First-principles data

1. triclinic RbAuI4O12 (P1), neutral native Au interstitial (Au_i), calculated in a cell of 36 atoms: DFT (LDA) net spin moment of the cell 1 μB, largest spin moment on one atom 0.468 μB
2. rhombohedral Sc2GeSe(10-10) surface (R-3m), 6.6 Å thin film: DFT-HSE06 (remark: doubtful: it includes the strain energy of another functional's geometry) surface energy 1.58 J/m2
3. Ti2Ru3IrAl2 (P4/mmm), Co substituting for Ru (next to 4 Al and 4 Ti), 1 in 12: DFT-PBEsol density of states within about 0.4 eV of the Fermi level 0.305 states/eV per atom
4. MgCd2Zn2S5 (Imm2), (100) surface, 7.9 Å film: DFT-r2SCAN surface energy 0.51 J/m2
5. SrWO4 (P2/c): DFT (LDA) calculated smallest direct gap 3.359 eV
6. monoclinic Au5Ga2Ge2 (C2/m), Si-on-Ga substitution (Si_Ga), site fraction 1/6: DFT-HSE06 density of states within about 0.4 eV of the Fermi level 0.314 states/eV per atom
7. Mn6FePt (P4/mmm), Os substituting for Fe, 1 in 4: PBEsol+DMFT largest lasting moment of a d shell in the paramagnet 1.981 μB, largest instantaneous moment of a d shell 2.734 μB
8. orthorhombic NbCoAs (Pnma): DFT-r2SCAN volume 13.8 Å³/atom
9. tetragonal MnCoPd3Ni3 (P4mm), Zn-on-Ni substitution (Zn_Ni) (next to 2 Co, 2 Mn, 6 Ni and 2 Pd), site fraction 1/12: DFT-r2SCAN spin polarisation near the Fermi level -54.15 %, net spin moment of the cell 34.72 μB, largest spin moment on one atom 3.873 μB
10. orthorhombic Eu2OI2 (Ibam), N-on-O substitution (N_O), site fraction 1/6: DFT-r2SCAN net spin moment of the cell 83 μB, largest spin moment on one atom 6.759 μB
11. tetragonal Ba2CaCu2ZnO6 (P4/mmm), neutral native Zn interstitial (Zn_i), calculated in a cell of 48 atoms: vdW-DF2 density of states within about 0.4 eV of the Fermi level 0.124 states/eV per atom
12. Sc2Pd5Al (Pbam): DFT-r2SCAN density of states within about 0.4 eV of the Fermi level 0.508 states/eV per atom
13. Ti9ZnIn2 (P4/mmm), neutral In vacancy, 24-atom cell: SOGGA density of states within about 0.4 eV of the Fermi level 1.444 states/eV per atom
14. monoclinic Sc3PTe(010) surface (P2_1/m), 5.8 Å thin film: HISS+SOC (remark: doubtful: it includes the strain energy of another functional's geometry) surface energy 1.31 J/m2
15. ScIn2N3 (Immm): DFT-HSE06 calculated band gap 1.91 eV
16. monoclinic Ga4Al3N7 (Cm), Zn-on-Ga substitution (Zn_Ga) (site 4 of 4), site fraction 1/8: DFT-PBEsol substitution energy 2.57 eV
17. Cd2ZnSeTe2 (Cm): DFT-r2SCAN hole mass (harmonic mean over directions) 0.227 m_e
18. tetragonal La2Hf2O5Se2 (I4/mmm): r2SCAN+rVV10 formation energy -3.40 eV/atom
19. In5PAs4 (I4/mmm), (110) surface, 11.2 Å film: DFT-HSE06 (remark: doubtful) density of states within about 0.2 eV of the Fermi level 0.520 states/eV per atom
20. hexagonal Mg3YZn3 (P6_3/m): DFT-HSE06 calculated band gap 0.00 eV
21. α-cristobalite GeO2, Co-on-Ge substitution (Co_Ge), site fraction 1/8: optB88-vdW+U calculated widest gap near the Fermi level 1.660 eV, calculated gap between filled and empty levels 1.660 eV [expt.: undoped GeO2 (rutile, P42/mnm): optical gap = 5.35 eV (direct-allowed transition)]
22. orthorhombic Ca3Ga2Ge2(010) surface (Immm), 11.1 Å thin film: DFT-r2SCAN density of states within about 0.2 eV of the Fermi level 0.373 states/eV per atom
23. monoclinic YCu6Ga6 (C2/m), Si-on-Ga substitution (Si_Ga) (site 3 of 3), site fraction 1/12: DFT-HSE06 substitution energy 0.42 eV
24. trigonal TaNbC (P3m1), Sc-on-Nb substitution (Sc_Nb) (site 4 of 5), with 20% scandium: DFT-HSE06 density of states within about 0.4 eV of the Fermi level 0.325 states/eV per atom
25. hexagonal Zr6CuSb2 (P-62m), In-on-Sb substitution (In_Sb), with 25% indium: MS1 density of states within about 0.4 eV of the Fermi level 0.941 states/eV per atom
26. monoclinic Ta3Nb2W5(110) surface (P2/m), 9.5 Å thin film: optPBE-vdW work function 4.17 eV
27. monoclinic Nb4Rh4AsP3 (Pm): DFT-r2SCAN density 9.079 g/cm³, mean distance to the nearest neighbour 2.436 Å, lattice constant a 6.381 Å, lattice constant b 3.774 Å, lattice constant c 7.223 Å, β of the conventional cell 90.02 °
28. Hf3Zr3Ti2N8 (Cm), neutral Zr-on-Ti antisite (site 2 of 2), 48-atom cell, from the pure elements: PET-OMat-S (machine-learned potential) formation energy -0.19 eV
29. Ti2NbIn (Fm-3m), (110) surface, 11.6 Å film: r2SCAN+rVV10 surface energy 2.13 J/m2
30. tetragonal CaIrAl4Si2 (P4/mmm), Ta-on-Ca substitution (Ta_Ca), site fraction 1/4: HSE12s+SOC density of states within about 0.4 eV of the Fermi level 0.254 states/eV per atom
31. monoclinic TlInSe (C2/m): DFT-HSE06 density of states within about 0.2 eV of the Fermi level 0.127 states/eV per atom
32. CaTi2O4-type Fe3O4, vanadium-on-Fe substitution (site 1 of 2), site fraction 1/18: DFT-r2SCAN (remark: not the ground state) lattice constant a 2.878 Å, lattice constant b 9.694 Å, lattice constant c 9.793 Å, mean distance from the doped site to its 6 nearest neighbours 2.108 Å, change in volume per atom -0.245 %